First-principles data

[PBEsol on HSE06 geometries] Si, pair made of a substitutional N impurity and a substitutional Zn impurity, charge 0, spin 1/2, about Cs symmetry, nucleus: Si with 3 Si at 2.33 to 2.36 Å and 1 Zn at 2.39 Å, 3.87 Å from the atom with the most spin: integrated spin magnetization in the atom's Voronoi volume = 0.010 electrons
[HSE06] 4H-SiC, Mn replacing Si, 4H polytype, charge 0, spin 3/2, on the hexagonal site of Si, about C3v symmetry, nucleus: Si with 4 C at 1.85 to 1.89 Å, 3.09 Å from the atom with the most spin, mean of 3 alike (remark: may be spin-contaminated): integrated spin magnetization in the atom's Voronoi volume = 0.012 electrons, s contribution to the site's PAW-sphere spin magnetisation = 0.001 electrons, net p-electron spin within the atom's projector augmented-wave sphere = 0.002 electrons, d-orbital spin population in the atom's PAW sphere = 0.003 electrons